Calculated properties

1. Ag8Pb (I4/mmm): GGA-PBEsol E_f 0.04 eV atom⁻¹
2. HfVPt2Se8 (P2/m), spins alternating (100) planes: rVV10 average volume per atom 23.0 A^3/atom
3. C8H14O4 (P1), pressure: 1 GPa: rVV10 (remark: doubtful) electron effective mass m* 6.08 m_e
4. Pb2SnS3 (Pmmn), biaxial ε∥ = +0.5%, (001) plane: r²SCAN calculated min. direct gap 0.895 eV